Calculated properties

Mg<sub>3</sub>Ir<sub>2</sub>RhGa<sub>3</sub> [No. 189], (10-10) surface plane, 6.3 Å film by PBEsol+DMFT → largest local d moment surviving at long times in the paramagnet 0.048 Bohr magnetons, highest instantaneous on-site magnetic moment of the d electrons 1.097 Bohr magnetons, QP mass enhancement 1.013